Simulation summary

With GW (G0W0 from r2SCAN), we obtain for CaSc2S4 (Pnma) a calculated minimum direct band gap of 2.82 eV, a quasiparticle weight at the valence band maximum of 0.76 and a QP weight at the CBM of 0.76.